Calculated properties

crystal, space group, case, functional, remark, result
amorphous In-Ga oxide (In:Ga = 1:5), -, "O atom (bonded to 1 In and 2 Ga; 2.62 Å from the defect) at interstitial H (charge -1; as a hydroxyl; nearest metals Ga at 2.6 Å, Ga at 2.6 Å, Ga at 2.7 Å, Ga at 2.8 Å and Ga at 3.0 Å)", HSE06 on r2SCAN geometries, "such values missed their lab check; a learned potential made the glass; metals trap two of the electrons, and in HSE06 such forms are almost never as stable as charge +1; includes a lasting rearrangement of the glass; the sign means little, as η is near 1", quadrupole coupling C_Q of ¹⁷O 5.30 MHz
the product complex of the gas-phase protolysis Ir(MeCp)(cod) + N2H4 → Ir(NH2NH)(cod) + MeCpH, -, "singlet; MeCpH: 1-methylcyclopentadiene, cod: 1,5-cyclooctadiene", ωB97M-V//ωB97X-D3(BJ), not checked against measurements, enthalpy at 298 K relative to the separated reactants 83.4 kJ/mol
CH dissociation (CH* → C* + H*) on Rh(211) with atomic carbon preadsorbed at 5.6 nm⁻², -, slab cell with a surface area of 1.07 nm², rev-vdW-DF2, not checked against measurements; the layer rearranges into a lower form than its reference; the layer has a lower arrangement that the search missed, reaction energy (each species adsorbed separately) 0.37 eV
C at the Ru(0001)/O-terminated α-quartz SiO2(0001) coincidence interface, -, "0.82 nm² of interface per solute atom, surface cell ratio 13:4, relative rotation 13.9°, residual SiO2 strain -0.9% / -0.9%", PBEsol, "the same calculation in r2SCAN missed its lab check; an idealized interface, with no sites tried inside the SiO2; the fracture surfaces are metastable; the bare oxygen-rich face may have a lower form", Rice-Wang change in the work of separation per solute atom (negative if embrittling) (solute on the Ru fracture surface) -0.22 eV
Al(EtCp)(CH3) adsorbed on Al/Ru-terminated RuAl(110), -, -, rev-vdW-DF2, "an adsorbate's ring lies on the surface, and has nearly left its metal; some starts fell apart, so it may be short-lived", shortest bond from adsorbate Al to surface Ru 2.52 Å; shortest bond from adsorbate Al to surface Al 2.61 Å; shortest bond from adsorbate C to surface Ru 2.23 Å; shortest bond from adsorbate C to surface Al 2.27 Å; longest Al-C bond length within the adsorbate 2.25 Å; longest C-C bond length within the adsorbate 1.53 Å
amorphous Ga2O3, -, "Ga atom (bonded to 5 O; 3.78 Å from the defect) at interstitial H (charge -1; as a hydroxyl; nearest metals Ga at 2.4 Å, Ga at 2.5 Å, Ga at 2.7 Å, Ga at 2.7 Å and Ga at 2.8 Å)", HSE06 on r2SCAN geometries, "such values missed their lab check; a learned potential made the glass; metals trap two of the electrons; the sign means little, as η is near 1", quadrupole coupling C_Q of ⁷¹Ga -22.6 MHz
"α-In2Se3-type single layer of GaInSSe2 whose five atomic planes run Se, Ga, S, In, Se from the bottom up", -, "also polar but AbBaC-stacked, relaxed at its own lattice parameter, the polar form meaning the one with its fourfold metal underneath", r2SCAN, not checked against measurements, energy relative to the polar form 9.02 meV per 5-atom cell
"Ta(CH3)3Cl2(ads) → Ta(CH2)(CH3)2Cl2(ads) + H(ads) on Al3Ta(110) (Al termination, Ta precoverage 17.9 nm⁻²)", -, slab cell with a surface area of 1.4 nm², optB88-vdW//rev-vdW-DF2, the same calculation in rev-vdW-DF2 missed its lab check on clean surfaces' barriers; it binds differently on the clean surface, "energy of the transition state less that on the clean surface, both relative to the gas -5.10 eV"
a-InGaZnO (In:Ga:Zn = 10:1:1), -, "O atom (bonded to 2 In and 1 Ga at 1.91 to 2.25 Å), pristine, quenched model 6", r2SCAN with semicore states, such values missed their lab check; a learned potential made the glass, quadrupole coupling C_Q of ¹⁷O 4.78 MHz
Al3Pd2, "P-3m1, #164", "N–vacancy defect pair (N_i–Vac_Al), vacancy on the 2d Al site, in a hole beside the vacant site", RPBE + defect scattering theory, "not checked against measurements; another form may be the real one; only metastable, as the same atoms are lower as a pair; another form has nearly the same energy", residual resistivity in the dilute limit (averaged over directions) 34.8 μΩ cm per at.%
HfZrO4, Pc, "N on O's site next to N on O's site, polar orthorhombic phase, Hf and Zr in alternate (001) planes, charge -1, spin 1/2, on the O site with 2 Hf and 1 Zr at a mean 2.11 Å and the O site with 2 Hf and 2 Zr at a mean 2.19 Å, about C1 symmetry, nucleus: O with 2 Zr at 2.14 to 2.26 Å and 2 Hf at 2.15 to 2.25 Å, 2.79 Å from the atom with the most spin", HSE06, this charge is never the stable one, principal ¹⁷O hyperfine value (smallest in size) -7.00 MHz; principal ¹⁷O hyperfine value (middle in size) -7.09 MHz; principal ¹⁷O hyperfine value (largest in size) -19.6 MHz; core-polarization part of the isotropic ¹⁷O hyperfine coupling 3.15 MHz
Zn4SeS3, P-43m, "interstitial Au, an ordered alloy", r2SCAN, -, "distance from the Au atom to its nearest neighbour, S (charge +1) 2.29 Å; distance from the Au atom to its nearest neighbour, Zn (charge -1) 2.41 Å"
sapphire (Al2O3), -, "Mg–Zn defect pair (Mg_Al–Zn_Al), charge -1, spin 1/2, about C1 symmetry, nucleus: O with 3 Al at 1.82 to 1.92 Å and 1 Zn at 1.95 Å, 2.66 Å from the atom with the most spin", HSE06, "HSE06, which gave the structure, may spread the hole too far", principal ¹⁷O hyperfine value (smallest in size) 0.70 MHz; principal ¹⁷O hyperfine value (middle in size) 0.82 MHz; principal ¹⁷O hyperfine value (largest in size) -21.1 MHz; core-polarization part of the isotropic ¹⁷O hyperfine coupling 5.75 MHz
MgO, Fm-3m, "Ti on Mg's site next to a vacancy of O, charge +1, spin 1/2, about C2v symmetry, nucleus: O with 5 Mg at 2.11 to 2.12 Å and 1 Ti at 2.13 Å, 2.13 Å from the atom with the most spin", r2SCAN on HSE06 geometries, -, net spin on the atom (in its Voronoi cell) 0.026 electrons
wurtzite GaN, -, "Al–Sn defect pair (Al_Ga–Sn_Ga), charge state +1", r2SCAN, such values missed their lab check, initial-state N 1s binding-energy shift from the perfect crystal (one atom 1.1 Å from the defect's centre) 0.64 eV; initial-state N 1s binding-energy shift from the perfect crystal (one atom 2.4 Å from the defect's centre) 0.20 eV; initial-state N 1s binding-energy shift from the perfect crystal (one atom 2.5 Å from the defect's centre) 0.19 eV; initial-state N 1s binding-energy shift from the perfect crystal (mean over 2 atoms 2.6 Å from the defect's centre) 0.79 eV; initial-state N 1s binding-energy shift from the perfect crystal (one atom 3.3 Å from the defect's centre) 0.09 eV; initial-state N 1s binding-energy shift from the perfect crystal (one atom 3.5 Å from the defect's centre) 0.80 eV
the reaction CuI* → Cu* + I* on Al-terminated θ-CuAl2(001) precovered with 6.8 I per nm², -, 1.46 nm² cell, rev-vdW-DF2, the saddle has no imaginary mode on a rigid slab; the surface itself rearranges; the saddle is mainly another motion than the bond's breaking; a reactant or product has no intact minimum, Cu-I distance in the transition state (breaking bond) 2.74 Å; net Bader charge on the adsorbate in the transition state -1.32 e
a-InGaZnO (In:Ga:Zn = 3:2:1), -, "O atom (bonded to 2 In and 1 Ga at 1.85 to 2.19 Å), pristine, quenched model 3", LAK on r2SCAN geometries, such values missed their lab check; a learned potential made the glass, quadrupole coupling C_Q of ¹⁷O 3.12 MHz
"MFM capacitor at V = 0 (film: Pca21 Hf0.5Zr0.5O2 (001), both electrodes: RuO2 (100) with O termination)", -, "8 cation planes thick, ordered alloy, rutile RuO2 strained to fit the film, abrupt single-domain model, polarization counted from cubic fluorite, with 1/2 O removed and 1/2 N added for each outermost cation at its top interface", r2SCAN+rVV10, not checked against measurements; an electrode reconstructed; sensitive to spin, difference between the polarities in the two interfaces' mean electron barrier (polarized up minus down) 0.43 eV
(100) germanium with a 2×1 dimer reconstruction and every dimer atom singly H-terminated, -, "etch step (*Ge)2Ge(OH)2 + H2O(g) + H2O(g) → (*Ge)Ge(OH)3 + *GeH + H2O(g) (H2O breaking the Ge-Ge back bond, with a second H2O as the proton's relay; once the site has reacted with 1 H2O), A_cell = 1.28 nm²", r2SCAN+rVV10, "its k-points omit Γ, so the gap may be too wide", "lowest unoccupied level of the slab (after the step, with any gaseous product gone, relative to vacuum) -3.41 eV"
La + Pb system (two neutral atoms in free space), -, "unrestricted formalism, lowest electronic state obtained", scalar-relativistic r2SCAN, -, expectation value of S² (2.6 Å apart) 0.81
reaction in which Cl2 in water oxidizes the gallium–arsenic bond of the GaAs model cluster Ga(OH)2(H2O)-AsH2, -, "explicit solvation by 3 extra waters, 1 molar etchant, oxidation in more than one elementary step", ωB97M-V/C-PCM//B3LYP-D4, this method missed its lab check; includes the metal's uptake of water; the metal may hold too few waters, "Gibbs energy of the reactant complex relative to the separated reactants (25 °C) -0.5 kJ/mol; Gibbs energy of the intermediate relative to the separated reactants (with the bond whole and no new group other than water on the metal after the oxidant has split, 25 °C) -176.0 kJ/mol; Gibbs energy of the second transition state relative to the separated reactants (Ga-Cl forms and Ga-As breaks, 25 °C) -165.0 kJ/mol; Gibbs energy of the product complex relative to the separated reactants (25 °C) -290.9 kJ/mol"
amorphous Ga-Zn-O with Ga:Zn = 1:1, -, "Zn atom (bonded to 4 O; 2.47 Å from the defect) at interstitial H (charge -1; as a hydroxyl; nearest metals Ga at 2.4 Å, Zn at 2.5 Å, Zn at 2.5 Å, Ga at 2.8 Å and Ga at 3.0 Å)", r2SCAN, such values missed their lab check; a learned potential made the glass; metals trap two of the electrons, quadrupole coupling C_Q of ⁶⁷Zn -20.6 MHz; field-gradient asymmetry η 0.26
α-cristobalite SiO2(101) surface carrying 4.9 Si-H per nm², -, "O atom (in HO2; bonded to O, and to Si of the surface) of reacted O3 (split into OH (with H from the slab, on Si) and HO2 (with H from the slab, on Si)), adsorbed at a surface density of 0.61 × 10¹⁴ per cm²", r2SCAN ΔSCF on r2SCAN+rVV10 geometries, "not checked against measurements; other products may be lower; less sure, as electrons probably drifted into a level that the hole pulls down", core-level O 1s binding-energy shift (relative to O bonded to O in gaseous O3) -2.92 eV; final-state (screening) part of the O 1s shift (relative to O bonded to O in gaseous O3) -1.09 eV
protonolysis reaction Pt(CH3O)F5(g) + CH3OH(g) → Pt(CH3O)2F4(g) + HF(g), -, -, PBE0-D3(BJ)//ωB97X-D3(BJ), "the same calculation in ωB97M-V missed its lab check on activation energies; a species has a lower, rearranged form; one step's saddle wasn't found in DFT; strong spin-orbit coupling is left out", "transition-state enthalpy at 298 K (relative to the separated reactants, triplet path, step 2 of 2) 10.2 kJ/mol"